First-principles data

Q: What does PBEsol ΔSCF on r2SCAN+rVV10 geometries give for a surface Hf atom (bonded to 6 O, and to F of the adsorbate; 1.2 Å below the adsorbate-free surface's top heavy atom) beside reacted MoF6 (split into F4Mo (on Hf and O) and 2 × F (on Hf)) on bare monoclinic HfO2(001) (coverage 0.95 per nm²) (remark: its lab check passed, but had no case like this; the surface is metastable, as it has a lower form; its calibration, in a metal, may not carry over; other products may be lower; less sure for a transition metal in a compound)?
A: The Hf 4f7/2 BE (vs. E$_{vac}$ of the adsorbate-free surface, one-point calibration to experiment) is 22.16 eV.